{"compound": "benzaldehyde adsorbed on α-cristobalite SiO2(101) with 2.4 OSiMe3 and 2.4 OH per nm²", "system": "coverage 0.61 per nm², intact", "method": "r2SCAN+rVV10", "remark": "distant slab atoms move, so it may depend on the cell's size; one of several forms of this termination; at best metastable, as a reacted form is lower in r2SCAN+rVV10", "shortest hydrogen bond (O-H···O, from the surface's H to the acceptor) [Å]": 1.67, "largest change in C-O bond length on adsorption [Å]": 0.016, "largest change in C-C bond length on adsorption [Å]": -0.013}